Calculated properties

Formula, Symmetry, Case, Functional, Result, experiment
orthorhombic GeS2, No. 43, "magnesium at the germanium position (site 1 of 2), 1 in every 12 substituted", DFT-HSE06, calculated max. energy gap near EF 1.985 eV; calculated energy gap between occupied and unoccupied states 1.385 eV; total magnetization of the cell 2 μ_B; highest spin magnetic moment among all atomic sites 0.321 μ_B, undoped GeS2 (amorphous): optical gap 3.15 eV
cubic AuZnGe, No. 216, "magnesium at the zinc position, 1 in every 8 substituted", DFT-PBEsol, density of states within about 0.4 eV of the Fermi energy 0.279 states/eV per atom, -
NiAs-type IrSn, -, -, r2SCAN+rVV10, calculated band-gap energy 0.0 eV, -
hexagonal Pt, No. 194, "(10-11) face, 8.6 Å thick film", DFT-PBEsol, surface energy σ 1.9 J m⁻², Pt (phase not stated): mean surface energy 2.28 J/m² (at melting point)
hexagonal ScPt3Al2, No. 194, "(10-10) face, 11.1 Å thick film", DFT-PBEsol, WF 4.5 eV, -
monoclinic Mg2SeTe, No. 8, -, DFT-HSE06, lattice parameter a 14.54 Å; lattice parameter b 4.391 Å; length of lattice vector c 7.602 Å, -
tetragonal SrNi4P2, No. 136, "(001) face, 7.0 Å thick film", vdW-DF-cx, density of states within about 0.2 eV of the Fermi energy 0.970 states/eV per atom, -
rhombohedral MgAg3Ga3, No. 166, -, DFT-r2SCAN, calculated band-gap energy 0.0 eV, -
hexagonal PrNi5, No. 191, -, TASK, density of states within about 0.4 eV of the Fermi energy 1.178 states/eV per atom; spin polarization P close to the Fermi level 75.26 %; highest spin magnetic moment among all atomic sites 1.952 μ_B, -
Y5RhAu4, P4/mmm, -, PET-OMAD-S (machine-learned potential), B0 94 GPa, -
LaH2I, R-3m, -, DFT (LDA), average electron effective mass 2.00 mₑ, -
rhombohedral Pt3NiO8, No. 166, "2D form, 1L", rVV10, formation energy per atom -0.6 eV per atom, -